DFT results

| formula | space group | system | theory | remark | surface energy σ [J m-2] | lab value |
|---|---|---|---|---|---|---|
| Sr₃CrN₃ | P6₃/m | (0001) surface, 7.9 Å thick film | PBEsol | doubtful: it includes the strain energy of another functional's geometry | 0.74 | - |
| FeSb2 | Pnnm | (001) surface, 4.7 Å film | PBEsol | doubtful | 1.12 | - |
| TiSi | Cmmm | (010) surface, 10.5 Å thick film | PET-OMat-S (machine-learned potential) | - | 1.03 | - |
| Nb₂W₃ | C2/m | (110) surface, 12.8 Å thick film | SevenNet-0 (machine-learned potential) | - | 3.28 | - |
| W₃MoSi₈ | Cmmm | (010) surface, 7.9 Å thick film | LDA | doubtful: it includes the strain energy of another functional's geometry | 2.69 | - |
| AuInSe₂ | R3m | (112̄0) surface, 4.3 Å thick film | PBEsol | - | 0.11 | - |
| YSc₂InN₄ | I4̄m2 | (100) surface, 11.6 Å thick film | revTPSS | doubtful: it includes the strain energy of another functional's geometry | 1.05 | - |
| In₃PSb₂ | Imm2 | (010) surface, 13.4 Å thick film | LDA | doubtful: it includes the strain energy of another functional's geometry | 0.52 | - |
| alpha-quartz SiO₂ | P3₂21 | (0001) surface, 10.9 Å thick film | r2SCAN | - | 2.57 | SiO2 (quartz, P3121): mean surface energy 0.78 J/m² (powder) |
| TaV | Cmmm | (100) surface, 8.0 Å thick film | LDA | doubtful: it includes the strain energy of another functional's geometry | 2.69 | - |
| MnP-type PtGe | Pnma | (001) surface, 6.1 Å film | optB88-vdW | doubtful: it includes the strain energy of another functional's geometry | 1.15 | - |
| Nb2O5 | Pmmn | (010) surface, 19.3 Å film | PBE | doubtful: it includes the strain energy of another functional's geometry | 0.54 | - |
| MnCo₂ | P3̄m1 | (0001) surface, 11.9 Å thick film | MS2 | doubtful: it includes the strain energy of another functional's geometry | 2.62 | - |
| B1 PbSe | - | (110) surface, 6.6 Å thick film | RPBE | doubtful: it includes the strain energy of another functional's geometry | 0.39 | - |
| FeCo₃ | C2/c | (001) surface, 4.0 Å thick film | MEAM (force field) | - | 2.00 | - |
| Mo | - | (111) surface, 6.3 Å thick film | r2SCAN | - | 3.37 | Mo (Im-3m): mean surface energy 1.96 J/m² (at melting point) |
| VNbO₄ | I4̄m2 | (100) surface, 7.8 Å thick film | PBEsol | doubtful: it includes the strain energy of another functional's geometry | 0.87 | - |
| SrMgSe2 | P4/mmm | (110) surface, 5.9 Å film | r2SCAN | - | 0.28 | - |
| CsPbBr3 | Pnma | (010) surface, 9.0 Å film | PBE+D3(BJ) | doubtful: it includes the strain energy of another functional's geometry | 0.28 | - |
| perovskite MgGeO₃ | - | (100) surface, 10.3 Å thick film | PBEsol+D3(BJ) | doubtful: it includes the strain energy of another functional's geometry | 1.98 | - |
| IrCoGeSi | P2₁ | (100) surface, 18.4 Å thick film | r2SCAN | - | 1.65 | - |
| CdGeO₃ | R3̄c | (112̄0) surface, 7.9 Å thick film | LDA | - | 1.10 | - |
| Ag | - | (111) surface, 4.7 Å thick film | rev-vdW-DF2 | doubtful: it includes the strain energy of another functional's geometry | 0.98 | Ag (Fm-3m): mean surface energy 1.1 J/m² (solid-vapour, at the melting point) |
| PdTe₂ | Pa3̄ | (111) surface, 11.4 Å thick film | r2SCAN+D3(BJ)+SOC | doubtful: it includes the strain energy of another functional's geometry | 0.72 | - |
| In₂Al₂N₃As | Cm | (010) surface, 8.8 Å thick film | PET-MAD-S 1.6+D3(BJ) (machine-learned potential) | - | 1.07 | - |
| GeSiO₄ | P4̄2₁m | (100) surface, 8.6 Å thick film | PBEsol | - | 1.18 | - |
| TaVC₂ | R3̄m | (101̄0) surface, 5.3 Å thick film | PBEsol | - | 3.64 | - |
| ZrFePdSi₂ | I4̄m2 | (100) surface, 3.9 Å thick film | PBE | doubtful | 1.88 | - |
| NiAs-type CrSb | P63/mmc | (11-20) surface, 8.0 Å film | PBE | - | 1.02 | - |
| fluorite-type Al₂Cu | Fm3̄m | (110) surface, 8.1 Å thick film | LDA | doubtful: it includes the strain energy of another functional's geometry | 1.54 | - |
| Ru2N | R-3m | (11-20) surface, 5.5 Å film | PET-MAD-S 1.6 (machine-learned potential) | - | 1.32 | - |
| MnP | Pnma | (001) surface, 5.8 Å thick film | LDA | - | 2.61 | - |